Simulation summary

cubic Ti6IrBi (Pm-3) | DFT-HSE06 | lowest optical phonon frequency at Γ (imaginary shown as negative): 98.51 cm⁻¹
RuCo$_4$ (I4/m) | DFT-PBEsol (remark: doubtful) | net spin moment: 0.72 μB per atom
MnPt9Au2 (P4/mmm), -1.5% biaxial strain in the (100) plane | MACE-MPA-0 (machine-learned potential) | energy difference ΔE with respect to the unstrained lattice: 4.479 meV atom⁻¹ | mean in-plane stress σ$_∥$ (positive = tensile): -3.161 GPa
KBaHgSb (P4/nmm) | N12-SX | calculated band-gap energy: 1.23 eV